Calculated properties

We ran rev-vdW-DF2 on Rh(PF3) adsorbed on Si-terminated MnP-type RhSi(011) (axes b < a < c) precovered with 12.6 Si per nm² (1.58 nm² cell) (remark: the search may have missed a lower arrangement of the layer) and found that its d$_{min}$(Rh–Si), adsorbate Rh to surface Si is 2.42 Å, its shortest bond from adsorbate Rh to surface Rh is 2.83 Å, its r(Rh–P) within the adsorbate is 2.16 Å and its r(F–P) within the adsorbate is 1.58 Å.